Q: What does PBEsol give for intermetallic Ta₂Ti₅WMo₄ (space group I4/mmm) (remark: doubtful: the cell and its end members may not have kept one structure)?
A: The energy of mixing from TaW3Mo2 and TaTi3Mo2 in the P4/mmm structure is 5.947 meV/atom.